## gaseous HfCl3(NEtMe), name: trichloro(ethylmethylamido)hafnium
binary-encounter-Bethe (BEB) theory on G0W0 levels//ωB97X-D3(BJ) results
remark: not checked against measurements
electron-impact ionization rate coefficient (Maxwellian electrons, kT = 2 eV): 4.9e-16 m³/s
electron-impact ionization rate coefficient (Maxwellian electrons, kT = 3 eV): 4.6e-15 m³/s
electron-impact ionization rate coefficient (Maxwellian electrons, kT = 5 eV): 3.2e-14 m³/s
electron-impact ionization rate coefficient (Maxwellian electrons, kT = 10 eV): 1.7e-13 m³/s

## amorphous 2:1:3 indium-gallium-zinc oxide, In atom (bonded to 5 O; to 6 O without the defect; 2.49 Å from the defect) at an O vacancy holding two H (charge +2; as one H on metal and a hydroxyl; the missing O was bonded to 4 In; nearest metals In at 2.2 Å, In at 2.2 Å, In at 2.5 Å, Zn at 3.0 Å and In at 3.1 Å)
HSE06 on r2SCAN geometries results
remark: such values missed their lab check, which had only other elements; a learned potential made the glass; includes a lasting rearrangement of the glass
quadrupole coupling C_Q of ¹¹⁵In: 286 MHz

## ScAl (Pm-3m), Bi migration by the vacancy mechanism, starting from Bi on Sc's site and a vacancy of Sc, whose lowest pair has Bi moved to Al's site
r2SCAN results
Bader charge of Bi (at the transition state): -1.59 e
magnetic moment of Bi (at the transition state): 0 μB
relaxation volume (at the transition state): 6.1 Å³
shortest Bi-Sc distance (at the transition state): 2.83 Å
shortest Bi-Al distance (at the transition state): 2.95 Å

## zincblende SiC, Au_Si defect, 3C polytype, charge -1, spin 1, about C3v symmetry, nucleus: Si with 4 C at 1.85 to 1.90 Å, 3.09 Å from the atom with the most spin, mean of 6 alike
DD-PBE0 on HSE06 geometries results
remark: the ground state is unsure; the isotropic part lacks core polarization
isotropic ²⁹Si hyperfine coupling a: 4.97 MHz
axial ²⁹Si hyperfine coupling b (A∥ = a + 2b): -0.31 MHz